Calculated properties

SiBr2(CH3)2 adsorbed on Mo(110) by rev-vdW-DF2 => shortest bond from adsorbate Br to surface Mo 2.79 Å, longest C-Si bond length within the adsorbate 1.86 Å, Si-Br bond length within the adsorbate 2.29 Å
SiBrCl3 on Si-terminated Mo3Si(110) by rev-vdW-DF2 (remark: an adsorbed state has a lower form, perhaps behind a barrier) => shortest bond from adsorbate Br to surface Mo 2.97 Å, Cl-Si bond length within the adsorbate 2.04 Å, Si-Br bond length within the adsorbate 2.25 Å